When orthorhombic Ti$_{3}$Co$_{3}$IrAl [C222$_{1}$, No. 20] is calculated with r2SCAN, the heat of formation is -0.7 eV per atom.
When orthorhombic Y$_{2}$Ni$_{2}$Sn [Immm, No. 71] is calculated with r2SCAN, the heat of formation is -0.6 eV per atom.
We ran RPA@r2SCAN on AgAuAl2O4 [P-6m2] and found that its heat of formation is -2.2 eV per atom.
When orthorhombic ordered Cd$_{0.2}$Mg$_{0.8}$S$_{0.6}$Te$_{0.4}$ [Imm2, No. 44] is calculated with r2SCAN, the heat of formation is -1.2 eV per atom.
When monoclinic NbSeBr$_{2}$ [C2, No. 5] is calculated with MACE-MPA-0+D3(BJ) (machine-learned potential) (remark: doubtful: it relaxed to a cell whose proportions differ from the given one's by over 8%), the heat of formation is -0.9 eV per atom.
When rhombohedral KBe$_{2}$BO$_{3}$F$_{2}$ [R$\bar{3}$c, No. 167] is calculated with rSCAN (remark: doubtful: it includes the strain energy of another functional's geometry), the heat of formation is -3.1 eV per atom.
When trigonal ZnPbSeTe [P3m1, No. 156] is calculated with PBEsol, the heat of formation is -0.3 eV per atom.
When monoclinic ordered SrNi$_{2}$Mg$_{1.5}$Zn$_{1.5}$ [P2/m, No. 10] is calculated with LAK (remark: doubtful: it includes the strain energy of another functional's geometry), the heat of formation is -0.1 eV per atom.
When tetragonal SrCu$_{2}$S$_{4}$ [I4$_{1}$/a, No. 88] is calculated with r2SCAN, the heat of formation is -0.7 eV per atom.
When triclinic Fe$_{10}$CoNi [P$\bar{1}$, No. 2] is calculated with LDA (remark: doubtful: it includes the strain energy of another functional's geometry), the heat of formation is 0.1 eV per atom.
When tetragonal ordered Ti$_{0.25}$Zr$_{0.75}$O$_{2}$ [P$\bar{4}$m2, No. 115] is calculated with LAK (remark: doubtful: it includes the strain energy of another functional's geometry), the heat of formation is -3.6 eV per atom.
When Ti2CoIrGe2 [Pmc21] is calculated with r2SCAN, the heat of formation is -0.7 eV per atom.